Within harmonic transition-state theory on RPBE//rev-vdW-DF2, the reaction Rh(EtCp)(CO)2* → Rh(EtCp)(CO)* + CO* on Rh(111) precovered with 10.2 H per nm² (A = 1.57 nm²) (remark: may be too fast, as any rise to the separated fragments isn't counted) is found to have a log10 of the forward rate constant in s⁻¹ at 200 °C of 12.2, a log10 of the forward rate constant in s⁻¹ at 300 °C of 12.4, a log10 of the forward rate constant in s⁻¹ at 400 °C of 12.5 and a log10 of the reactive sticking coefficient at 300 °C, neglecting site blocking by the layer of 0.0.
the reaction Ru(dmpd)2* → Ru(dmpd)* + dmpd* on Ru(10-15) precovered with 5.9 O per nm² (1.69 nm² cell, dmpd: 2,4-dimethylpentadienyl) was studied in harmonic transition-state theory on optB88-vdW//rev-vdW-DF2 (remark: the same calculation in rev-vdW-DF2 missed its lab check on clean surfaces' barriers; the layer rearranges into a higher form than its reference, and a lower one may exist; the search may have missed a lower arrangement of the layer; only an estimate, as no saddle converged; may be too fast, as any rise to the separated fragments isn't counted; DFT didn't follow the whole path), where its log10 of the forward rate constant in s⁻¹ at 200 °C equals 9.7, its log10 of the forward rate constant in s⁻¹ at 300 °C equals 10.6, its log10 of the forward rate constant in s⁻¹ at 400 °C equals 11.2 and its log10 of the reactive sticking coefficient at 300 °C, neglecting site blocking by the layer equals 0.0.
Within harmonic transition-state theory on r2SCAN+rVV10//rev-vdW-DF2, the reaction H2O* → OH* + H* on Ir(211) precovered with 1.6 (EtCp) per nm² (1.82 nm² cell) (remark: the same calculation in rev-vdW-DF2 missed its lab check on clean surfaces' barriers) is found to have a log10 of the forward rate constant in s⁻¹ at 200 °C of 8.4, a log10 of the forward rate constant in s⁻¹ at 300 °C of 9.2, a log10 of the forward rate constant in s⁻¹ at 400 °C of 9.7 and a common logarithm of the rate constant of the back reaction in s⁻¹ per site, at 300 °C and unit coverages of 1.4.
surface decomposition of Mo(C6H6)* to Mo* + C6H6* over Mo(321) was studied in harmonic transition-state theory on r2SCAN+rVV10//rev-vdW-DF2 (remark: the same calculation in rev-vdW-DF2 missed its lab check on barriers; an adsorbate's ring lies on the surface, and has nearly left its metal), where its log10 of the forward rate constant in s⁻¹ at 200 °C equals 7.2, its log10 of the forward rate constant in s⁻¹ at 300 °C equals 8.2 and its log10 of the forward rate constant in s⁻¹ at 400 °C equals 9.0.
Within harmonic transition-state theory on r2SCAN+rVV10//rev-vdW-DF2, the carbon-depositing step COH* → OH* + C* on aluminum-terminated NiAl(100) (remark: the same calculation in rev-vdW-DF2 missed its lab check on barriers; the saddle has no imaginary mode on a rigid slab) is found to have a log10 of the forward rate constant in s⁻¹ at 200 °C of 9.7, a log10 of the forward rate constant in s⁻¹ at 300 °C of 10.1, a log10 of the forward rate constant in s⁻¹ at 400 °C of 10.4 and a common logarithm of the rate constant of the back reaction in s⁻¹ per site, at 300 °C and unit coverages of -14.4.